First-principles data

Ir substituting for one Ni atom at a depth of 0.7 Å in Si-terminated NiSi2(111) by rev-vdW-DF2 -> height of Ir above the clean surface's top atoms -0.67 Å, displacement of Ir from the lattice site 0.05 Å, distance from Ir to the nearest Si 2.40 Å, Bader charge of Ir -2.04 e, largest displacement of a host atom 0.09 Å
shorted capacitor of polar (Pca21) Hf0.5Zr0.5O2 (001) on Ti-ended TiN(111) and under Ta-ended TaN(111), 8 cation planes thick, ordered alloy, rock-salt TiN and rock-salt TaN strained to fit the film, abrupt single-domain model, polarization counted from cubic fluorite, polarized away from the top interface by r2SCAN+rVV10 (remark: the same calculation in HSE06 missed its lab check; an electrode reconstructed; the film became distorted at an interface) -> electron barrier (interface that the polarization points away from) 1.00 eV, electron barrier (interface that the polarization points toward) 0.35 eV, hole barrier (interface that the polarization points away from) 3.57 eV, hole barrier (interface that the polarization points toward) 4.23 eV